Calculated properties

We ran optB88-vdW on a sheet of VWS4 (C2/m) (3L) and found that its E_vac − EF is 6.12 eV.
When TaMo5 (Cmmm) is calculated with DFT-PBE, the DOS within ~0.4 eV of EF is 0.549 states/eV per atom.
We ran DFT-PBEsol on a (11-20)-oriented surface of NiPd (R-3m) (5.3 Å thin film) and found that its magnetic moment per atom is 0.57 μ_B/atom.
We ran revTPSS on Ag3Sb (Pmm2) and found that its DOS within ~0.4 eV of EF is 0.293 states/eV per atom.